Calculated properties

HISS predicts that a V_N–F complex near the Si3N4/polar GaN interface (5.1 Å into the amorphous Si3N4 from interface 1, the Ga face, (0001), of GaN against Si3N4) (remark: one site in one model; includes a wider rearrangement of the stack; the same calculation in HSE06 missed its lab check) has a thermodynamic charge transition level ε(+2/0) referenced to the GaN valence band maximum of 3.49 eV.

r2SCAN meta-GGA predicts that an N vacancy with added H near the SiO2/GaN(1-100) interface (0.5 Å into the GaN from interface 1) (remark: one site in one model; one charge is only metastable; the passivant doesn't stay bonded at the defect; the same calculation in HSE06 missed its lab check) has a thermodynamic charge transition level ε(0/-1) referenced to the GaN valence band maximum of 2.74 eV.

HISS predicts that an interstitial H atom near the interface of Al2SiO5 with GaN(0001) (5.1 Å into the GaN from interface 2, the N face, (000-1), of GaN against Al2SiO5, bonded to 1 N at charge +1, bonded to 3 Ga at charge -1) (remark: one site in one model; the same calculation in HSE06 missed its lab check) has a thermodynamic charge transition level ε(+1/-1) referenced to the GaN valence band maximum of 3.75 eV.

TASK predicts that an N vacancy with added H near the Al2O3/GaN(0001) interface (0.9 Å into the GaN from interface 2, the N face, (000-1), of GaN against Al2O3) (remark: one site in one model; a metastable level in HSE06; the passivant doesn't stay bonded at the defect; an unsure charge correction; the same calculation in HSE06 missed its lab check) has a thermodynamic charge transition level ε(+4/+3) referenced to the GaN valence band maximum of 0.38 eV, a thermodynamic charge transition level ε(+3/+2) referenced to the GaN valence band maximum of 0.16 eV and a thermodynamic charge transition level ε(+2/+1) referenced to the GaN valence band maximum of 2.50 eV.